Task: estimate the TASK result for C on O's site near the interface of amorphous SiO2 on β-Ga2O3(-201) (3.2 Å into the β-Ga2O3 from interface 1) (remark: one site in one model; a metastable level in HSE06; includes a wider rearrangement of the stack; an unsure charge correction; the same calculation in HSE06 missed its lab check).
Answer: transition level above valence band of β-Ga2O3 (+4/+3) 3.84 eV

Q: What does HISS give for C on O's site with added H near the interface of amorphous Al2O3 on β-Ga2O3(-201) (0.8 Å into the β-Ga2O3 from interface 1) (remark: one site in one model; a metastable level in HSE06; the passivant doesn't stay bonded at the defect; the same calculation in HSE06 missed its lab check)?
A: The transition level above valence band of β-Ga2O3 (+2/+1) is 2.07 eV and the transition level above valence band of β-Ga2O3 (+1/0) is 4.06 eV.